Calculated properties

Cu<sub>2</sub>HgGeSSe<sub>3</sub> (Cm, #8), Pt<sub>Cu</sub> center, site fraction 1/8 | DFT-PBEsol | substitution energy: 1.2 eV
CuAu-type copper indium disulfide, Na<sub>In</sub> center, site fraction 1/8 | rMS-RPBEl (remark: doubtful: it includes the strain energy of another functional's geometry) | substitution energy: 0.1 eV
lithium manganese dioxide (LiMnO<sub>2</sub>) (Fddd, #70), Pb<sub>Li</sub> center, site fraction 1/8 | optPBE-vdW (remark: doubtful: it includes the strain energy of another functional's geometry) | substitution energy: 5.3 eV
Cs<sub>2</sub>WSBr<sub>5</sub> (I4mm, #107), P<sub>S</sub> center, site fraction 1/4 | DFT-r2SCAN | substitution energy: 1.4 eV
Zr<sub>3</sub>PdCu<sub>2</sub>Al<sub>3</sub> (P-62m, #189), Ag<sub>Cu</sub> center, site fraction 1/12 | DFT-HSE06 | substitution energy: 0.6 eV
potassium metaplumbate (K<sub>2</sub>PbO<sub>3</sub>) (Cmc2<sub>1</sub>, #36), Bi<sub>Pb</sub> center, site fraction 1/6 | DFT-r2SCAN | substitution energy: 0.1 eV
Sc4RhPdGa2 (R-3m), W substituting for Sc (next to 4 Ga, 3 Pd and 1 Rh), 1 in 16 | DFT (LDA) (remark: doubtful: it includes the strain energy of another functional's geometry) | substitution energy: 2.5 eV
SrSnTeO<sub>6</sub> (P312, #149), In<sub>Sn</sub> center, site fraction 1/6 | r2SCAN+rVV10 | substitution energy: 2.6 eV
ordered CuGaS<sub>0.5</sub>Te<sub>1.5</sub> (C2, #5), Hg<sub>Cu</sub> center, site fraction 1/8 | DFT-HSE06 (remark: doubtful: it includes the strain energy of another functional's geometry) | substitution energy: 1.6 eV
Y<sub>2</sub>BiO<sub>2</sub> (I4/mmm, #139), N<sub>O</sub> center, site fraction 1/10 | DFT-HSE06 | substitution energy: 4.3 eV
hafnium triselenide (HfSe<sub>3</sub>) (P2<sub>1</sub>/m, #11), Pb<sub>Se</sub> center (site 2 of 3), site fraction 1/24 | r2SCAN-L (remark: doubtful: it includes the strain energy of another functional's geometry) | substitution energy: 0.2 eV
K<sub>2</sub>Li<sub>2</sub>ZrTe<sub>4</sub> (C2, #5), Hf<sub>Zr</sub> center, site fraction 1/4 | r2SCAN+rVV10 (remark: doubtful: it includes the strain energy of another functional's geometry) | substitution energy: 0.2 eV
Co<sub>4</sub>InSe<sub>8</sub> (F-43m, #216), Sn<sub>In</sub> center, site fraction 1/4 | optB88-vdW (remark: doubtful: it includes the strain energy of another functional's geometry) | substitution energy: 0.3 eV
L12 AuCu<sub>3</sub>, Ni<sub>Cu</sub> center, site fraction 1/24 | DFT-HSE06 | substitution energy: 0.3 eV
Nb<sub>2</sub>Mn<sub>3</sub>Pt (R-3m, #166), Au<sub>Pt</sub> center, site fraction 1/4 | DFT-HSE06 (remark: doubtful: it includes the strain energy of another functional's geometry) | substitution energy: 1.6 eV
Ga7P6As (R3), Si substituting for Ga (site 3 of 3), 1 in 14 | PET-OMAD-S (machine-learned potential) | substitution energy: 0.4 eV